| formula | symmetry | case | theory | logarithmic mean energy of the phonons that couple in r2SCAN, with any correction for spin-orbit coupling [meV] | London penetration depth without defects in r2SCAN, with any correction for spin-orbit coupling [nm] | coherence length without defects in r2SCAN, with any correction for spin-orbit coupling [nm] | spread of the superconducting gap over the Fermi surface in r2SCAN, with any correction for spin-orbit coupling [%] | product of λ and the phonons' mean square energy in r2SCAN, with any correction for spin-orbit coupling [meV²] |
|---|---|---|---|---|---|---|---|---|
| YMg4Zr4 | I4/mmm | spin-orbit: if heavy | r2SCAN | 11.2 | 73 | 91 | 87 | 164 |